Ag2AlGaAs2I2 [C2], (100) surface, 15.3 Å film | SevenNet-l3i5 (machine-learned potential) | surface formation energy: 0.31 J m⁻²
CuAl2S4 [R3m], sheet, 2 layers | PBE+D3(BJ) (remark: doubtful) | E<sub>vac</sub> − E<sub>F</sub>: 6.61 eV
trigonal RuIrCo [P3m1, trigonal] | DFT-PBE (remark: doubtful: it includes the strain energy of another functional's geometry) | formation energy from the elements: 0.13 eV atom⁻¹
trigonal Si<sub>2</sub>GeSn(11-20) slab [P3m1, trigonal], H-passivated thin film, t = 4.1 Å | DFT-PBE | electron affinity χ: 2.96 eV
FeB-type TiSi [Pnma], (100) surface, 13.1 Å film | DFT-r2SCAN (remark: doubtful: it includes the strain energy of another functional's geometry) | surface formation energy: 2.45 J m⁻²
α-LiSiNO | DFT-PBEsol | mean atomic volume: 9.8 Å³/atom
trigonal CdHgSe<sub>2</sub> [P3m1, trigonal] | PET-OMAD-S (machine-learned potential) | mean atomic volume: 28.5 Å³/atom
cubic Ba<sub>2</sub>LiOsO<sub>6</sub>(110) slab [Fm-3m, cubic], 11.4-Å-thick slab | PET-OMAD-S (machine-learned potential) | surface formation energy: 0.66 J m⁻²